| Compound | Space group | System | Theory | Remark | Result |
|---|---|---|---|---|---|
| monoclinic HfO2 | P21/c | boron in an interstitial position, charge 0, spin 1/2, about C1 symmetry, nucleus: Hf with 7 O at 2.04 to 2.23 Å, 2.97 Å from the atom with the most spin | PBEsol on HSE06 geometries | this charge is never the stable one | spin density integrated over the atom's Voronoi cell 0.021 electrons |
| a-SiO2 (4.1 Si-CH3/nm²) | - | Si atom (in a molecule with no bond to the surface; bonded to 4 O) of intact adsorbed Si(OEt)4, coverage 0.69 per nm² | r2SCAN ΔSCF on r2SCAN+rVV10 geometries | its lab check passed, but had no case like this; one small patch, and a learned potential made the glass | EB(Si 2p3/2) (adsorbate-free surface E_vac = 0, calibrated to one experimental line) 106.88 eV; Si 2p3/2 core-level shift with respect to the substrate line -1.21 eV; initial-state contribution to the Si 2p3/2 core-level shift relative to the substrate peak -1.27 eV; final-state term of ΔEB(Si 2p3/2) relative to the substrate peak 0.06 eV |
| amorphous Ga2O3 | - | Ga atom (neighbours O at 1.82, 1.84, 1.87 and 1.88 Å; nearest metal Ga at 2.91 Å; 4.51 Å from the defect) at an O vacancy (charge +1; the missing O was bonded to 4 Ga; nearest metals Ga at 1.7 Å, Ga at 2.1 Å, Ga at 2.2 Å, Ga at 2.3 Å and Ga at 3.3 Å) | HSE06 on r2SCAN geometries | a learned potential made the glass; this form is never the stable one in HSE06 | local s spin magnetization inside the PAW sphere 0.003 electrons; atomic p spin population (PAW sphere) 0.004 electrons; spin-up minus spin-down d occupation in the atom's PAW sphere 0.001 electrons |
| amorphous In-Ga mixed oxide with a molar In-to-Ga ratio of 1:1 | - | O atom (neighbours Ga at 1.86 Å (which has 5 O), In at 2.08 Å (5 O), In at 2.13 Å (6 O), In at 2.48 Å (6 O); 2.78 Å from the defect) at an O vacancy holding two H (charge 0; as two H on metals; the missing O was bonded to 1 In and 2 Ga; nearest metals Ga at 1.8 Å, In at 2.1 Å, Ga at 2.9 Å, Ga at 3.0 Å and Ga at 3.3 Å) | r2SCAN ΔSCF | not checked against measurements; a learned potential made the glass; includes a lasting rearrangement of the glass | O 1s chemical shift in binding energy, referenced to the average of all O sites in the defect-free film -0.35 eV |
| reaction Ru(cymene)(chd)* → Ru(cymene)* + chd* on Ru(0001) precovered with 0.6 cymene per nm² | - | 1.59 nm² cell, chd: 1,3-cyclohexadiene, cymene: p-cymene | harmonic transition-state theory on RPBE//rev-vdW-DF2 | DFT didn't follow the whole path; the saddle is mainly another motion than the bond's breaking; may be too fast, as any rise to the separated fragments isn't counted | log10 of the probability of reaction per impinging gas molecule at 300 °C, provided the layer does not block it -52.3 |
| amorphous In-Zn mixed oxide with a molar In-to-Zn ratio of 1:3 | - | Zn atom (bonded to 4 O; 3.90 Å from the defect) at an O vacancy (charge 0; the missing O was bonded to 1 In and 3 Zn; nearest metals Zn at 1.8 Å, Zn at 1.8 Å, Zn at 1.8 Å, In at 2.2 Å and Zn at 3.1 Å) | r²SCAN | such values missed their lab check; a learned potential made the glass; includes a lasting rearrangement of the glass | ⁶⁷Zn NQCC (C_Q) -19.2 MHz; quadrupolar asymmetry parameter ηQ 0.23 |
| SrZrO3 perovskite | - | (001) film at +1% biaxial strain, space group Pnma, pseudocubic axes a ≤ b | r2SCAN+rVV10 | not checked against measurements | a-axis length 4.141 Å; lattice parameter b 4.141 Å; c lattice parameter 4.069 Å; volume per f.u. 69.79 Å^3; average bond angle at anions shared by neighboring octahedra 156.1 ° |
| Pb3La5P | P63/mcm | r2SCAN structure | LAK + Boltzmann transport with a constant mean free path | the same calculation in r2SCAN missed its lab check; its Fermi surface is small, so slight doping could change this greatly; the mean Hall coefficient's sign depends on the scattering that is assumed | low-field Hall coefficient R0 for H ∥ a at T = 295 K 67.1 ×10⁻¹⁰ m³/C; ordinary Hall resistivity per unit field ρH/B at 295 K for weak B along c (negative for electron-like conduction) -237 ×10⁻¹⁰ m³/C; direction-averaged ordinary low-field Hall coefficient RH at 295 K (negative for electrons) -34.2 ×10⁻¹⁰ m³/C |
| amorphous In-Zn oxide (In:Zn = 2:1) | - | In atom (bonded to 5 O; to 6 O without the defect; 2.35 Å from the defect) at an O vacancy (charge 0; the missing O was bonded to 3 In; nearest metals In at 1.4 Å, In at 2.1 Å, In at 2.4 Å, In at 3.3 Å and In at 3.3 Å) | LAK on r2SCAN geometries | such values missed their lab check, which had only other elements; a learned potential made the glass; the sign means little, as η is near 1 | C_Q (e²qQ/h) of ¹¹⁵In 183 MHz |
| reaction Ni(iPr-amd)* + H* → Ni* + HiPr-amd* on Al/Ni-terminated NiAl(110) | - | HiPr-amd: N,N'-diisopropylacetamidine, iPr-amd: N,N'-diisopropylacetamidinate | r2SCAN+rVV10//rev-vdW-DF2 | this method puts whole depositions too far uphill | ΔE_rxn (species adsorbed separately) 0.72 eV |
| SiO2 on Si(001) under 1.5% biaxial compression | - | O atom (bonded to 2 Si at 1.62 to 1.65 Å with an angle of 131°; 3.1 Å from the defect's centre; 1.5 Å into the amorphous SiO2 from the interface) at a Si dangling bond (backed by three Si, a centre of the Pb family) (charge 0; spin moment 1 μB; 0.9 Å into the Si from the interface) in a stack | HSE | one small model of the interface | ground-state IAO charge of O -0.91 e |
| antipolar orthorhombic (Pbca) HfO2 with Yb on 12.5% of the cation sites and compensating vacancies on 3.12% of the O sites | - | stress-free, one quasi-random Hf28Yb4O62 cell | r²SCAN | not checked against measurements | energy relative to the polar o-phase (Pca2_1) -3.8 meV per formula unit |